r2SCAN meta-GGA gives monoclinic Sc5Si2S3 (#12) a magnetic moment per atom of 0.0 Bohr magnetons per atom.
r2SCAN meta-GGA predicts that tetragonal AgAl3As2Se2 (#115) has a formation enthalpy of -0.7 eV/atom.
DFT (PBEsol) gives a (312) slab of tetragonal TaV7O (#119) an E_surf of 2.9 J m-2.
r2SCAN meta-GGA predicts that trigonal Sc3BN (#156) has a bulk modulus K of 103 GPa.